DFT results

r²SCAN+SOC gives monoclinic La2IrRh2Hg (space group C2/m, #12) (remark: doubtful: it includes the strain energy of another functional's geometry) a mixing energy relative to La2Rh3Hg and La2Ir3Hg in the R-3m structure of -1.074 meV atom⁻¹.